DFT results

formula  symmetry  case  theory  remark  substitutional energy [eV]
L12 TiPt3  Pm-3m  Ce substituting for Ti, 1 in 8  SevenNet-0 (machine-learned potential)  -  -0.2
tungsten molybdenum nitride W₅MoN₆  P3m1  Ta_W center (site 5 of 5), substituted fraction x = 1/20  HSE06  -  -1.4
CdHg₂S₂Se  C2  Sb_Se center, substituted fraction x = 1/4  LDA  doubtful: it includes the strain energy of another functional's geometry  1.2
intermetallic Y₃TiFe₈  Cm  Al_Fe center (site 2 of 4), substituted fraction x = 1/24  r2SCAN  doubtful  -0.5
Au5InSn6  P-3m1  Zn substituting for Sn (site 3 of 3), 1 in 18  PET-OMat-S (machine-learned potential)  -  0.2
iridium silver bismuth oxide IrAgBi₂O₈  P2/m  Se_Bi center, substituted fraction x = 1/4  r2SCAN  -  2.2
scandium indium nitride ScIn₅N₆  P31m  As_N center (site 2 of 3), substituted fraction x = 1/18  PET-OMat-S (machine-learned potential)  -  1.3
Y₈CTe₃S₃  R3̄m  P_S center, substituted fraction x = 1/6  GAM  doubtful: it includes the strain energy of another functional's geometry  0.7
K₂BC₃N₃  Fdd2  P_N center (5-fold site), substituted fraction x = 1/12  MACE-MPA-0 (machine-learned potential)  doubtful: it relaxed to a cell whose proportions differ from the given one's by over 8%  1.7
Ga₄Al₂P₃As₃  Pm  Sn_P center (site 1 of 3), substituted fraction x = 1/6  PBEsol  -  2.2
TiMo₃Se₃Te₅  P1  Sb_Se center (next to 1 Mo and 2 Ti), substituted fraction x = 1/6  vdW-DF-cx  doubtful: it includes the strain energy of another functional's geometry  2.1
Pd3S  Cmcm  Cd substituting for Pd (10-fold site), 1 in 24  optB88-vdW  doubtful: it includes the strain energy of another functional's geometry  0.1
Mg3CdZn2S6  R3m  O substituting for S (site 5 of 6), 1 in 18  PBEsol  doubtful: it relaxed to a cell whose proportions differ from the given one's by over 8%  -0.9
hafnium tantalum vanadium carbide HfTaVC₂  R3m  Si_C center (next to 3 Ta and 3 V), substituted fraction x = 1/14  optB88-vdW  doubtful: it includes the strain energy of another functional's geometry  3.1
6R-tantalum(IV) selenide  -  Rh_Ta center (site 1 of 2), substituted fraction x = 1/8  SOGGA  doubtful: it includes the strain energy of another functional's geometry  1.0
ordered Mg₀.₅Hg₀.₅Te  I4̄2d  Cl_Te center, substituted fraction x = 1/20  vdW-DF3-opt1  doubtful: it includes the strain energy of another functional's geometry  -0.8
L12 Fe₃Ga  Pm3̄m  Bi_Ga center, substituted fraction x = 1/8  HSE06  -  1.4
Sn₃GeSi₂  Cm  Pb_Sn center (site 2 of 6), substituted fraction x = 1/18  GAM  doubtful: it includes the strain energy of another functional's geometry  0.8
platinum telluride PtTe  R3̄m  As_Te center, substituted fraction x = 1/14  rVV10  doubtful  0.3
Zr₄S₂Se₅Te  P3m1  As_S center (site 1 of 2), substituted fraction x = 1/6  rVV10  -  2.5
scandium gallium aluminum nitride Sc₂GaAl₂N₅  R3̄m  Ge_Ga center, substituted fraction x = 1/4  r2SCAN+D3(BJ)  -  1.8
PtSi₄P₄  P1  Ge_Si center (site 4 of 4), substituted fraction x = 1/16  r2SCAN  -  0.4
indium gallium aluminum antimonide In₃Ga₂AlSb₆  Pm  Si_Sb center (next to 1 Ga and 3 In), substituted fraction x = 1/12  HSE06  -  1.3
thallium lead bromide TlPbBr₃  Cmcm  Se_Br center (2-fold site), substituted fraction x = 1/18  r2SCAN  -  2.3
Ba2Mg4InGa3  P-4m2  Cd substituting for Mg (site 2 of 3), 1 in 16  r2SCAN  -  -0.1
cadmium indium tin oxide CdIn₂SnO₆  R3  Si_In center (site 1 of 2), substituted fraction x = 1/6  LDA  doubtful: it includes the strain energy of another functional's geometry  -1.6
Ti₂InN MAX phase  -  Na_In center, substituted fraction x = 1/8  MS1  doubtful: it includes the strain energy of another functional's geometry  1.8
InGa₂P₂Sb  Imm2  Si_P center (next to 4 Ga), substituted fraction x = 1/10  HSE06  -  1.3
cadmium mercury oxide Cd₅HgO₆  C2/m  Zn_Cd center (site 2 of 3), substituted fraction x = 1/15  r2SCAN  -  -0.1
Sc4Rh2CoZn  R-3m  Ag substituting for Rh, 1 in 8  HSE06  -  2.0
iridium germanide IrGe₄  P3₁21  Lu_Ir center, substituted fraction x = 1/6  BLYP  doubtful: it includes the strain energy of another functional's geometry  1.1
Sc₃AsTe  P2₁/m  La_Sc center (12-fold site), substituted fraction x = 1/18  HSE06  -  -0.3